Computed values

| crystal | symmetry | case | functional | remark | formation energy from the elements [eV atom⁻¹] | experiment |
|---|---|---|---|---|---|---|
| orthorhombic Eu2Mn5B4 | Fmmm | - | PBE+U | - | -0.1 | - |
| orthorhombic AlB3N4 | Imm2 | - | r²SCAN+D3(BJ) | - | -1.0 | - |
| trigonal Al3NP2 | P3m1 | - | LDA | - | -0.7 | - |
| tetragonal MgLa6Si | P4/mmm | - | PBEsol | - | -0.2 | - |
| ordered Mg0.5Cd0.5Br2 | - | freestanding sheet | LDA | - | -1.4 | - |
| rhombohedral ordered Zn0.5Hg0.5S0.5Te0.5 | R3m | - | PBE | - | -0.3 | - |
| rhombohedral AgCu5AlSn | R3m | - | PBEsol | - | 0.0 | - |
| cubic LiNiGa2 | Fm-3m | - | PBEsol | - | -0.4 | - |
| trigonal CdZn5STe5 | P3m1 | - | LDA | - | -0.3 | - |
| Cr2Fe2C | P4/mmm | - | PBE | doubtful | 0.1 | - |
| orthorhombic In5AlSb2As4 | Pmm2 | - | PBEsol | - | -0.2 | - |
| tetragonal CrMoO6 | P4mm | - | PBEsol | - | -1.7 | - |
| tetragonal ordered PbS0.5Se0.5 | P4/nmm | - | PET-OMat-S (machine-learned potential) | doubtful: it includes the strain energy of another functional's geometry | -0.5 | - |
| tetragonal ZnPbBi2 | P4/mmm | - | LDA | - | 0.2 | - |
| SnCO4 | C2 | - | SevenNet-0 (machine-learned potential) | - | -1.2 | - |
| rhombohedral SbFeO3 | R3c | - | r²SCAN+rVV10 | not the ground state; doubtful: it includes the strain energy of another functional's geometry | -1.5 | - |
| tetragonal Hf4CSb4 | I4/mmm | - | PBE | doubtful: it includes the strain energy of another functional's geometry | 0.2 | - |
| Mg3SeTe2 | P3m1 | - | r²SCAN+D3(BJ) | - | -1.2 | - |
| HfSnSi2O8 | I-4m2 | - | PBE | doubtful: it includes the strain energy of another functional's geometry | -2.5 | - |
| rhombohedral NaBiF6 | R-3 | - | LDA | doubtful: it relaxed to a cell whose proportions differ from the given one's by over 8% | -2.4 | - |
| AlSb | - | - | PET-OMAD-S (machine-learned potential) | - | -0.1 | formation enthalpy = -50.4 kJ/mol (298 K) |
| tetragonal Sc2Ru3Co3C2 | P-4m2 | - | PBE | - | -0.3 | - |
| Pb2BiNbO6 | Amm2 | - | PBEsol | - | -1.7 | - |
| orthorhombic Co3Pt2Cu3Al8 | Pmm2 | - | PBEsol | - | -0.5 | - |
| tetragonal InGa2PBi2 | I-4m2 | - | PET-MAD-S 1.6 (machine-learned potential) | - | -0.1 | - |
| Ti2Ni2AlP | R3m | - | LDA | - | -0.8 | - |
| triclinic ordered NbAs0.25P0.75 | P1 | - | AM05 | doubtful: it includes the strain energy of another functional's geometry | -1.0 | - |
| hexagonal SnSeTe | P6_3mc | - | r2SCAN | doubtful: it includes the strain energy of another functional's geometry | 0.0 | - |
| Mg5ZnO6 | P2/m | - | MS2 | doubtful: it includes the strain energy of another functional's geometry | -2.6 | - |
| CuInSe2 | P-4m2 | - | MACE-MPA-0+D3(BJ) (machine-learned potential) | - | -0.4 | CuInSe2 (I-42d): formation enthalpy = -0.52 eV/atom |
| monoclinic Na2ZnS2 | P2_1/c | - | PBE | - | -1.0 | - |
| trigonal InBSb2 | P3m1 | - | LDA | doubtful: it includes the strain energy of another functional's geometry | 0.5 | - |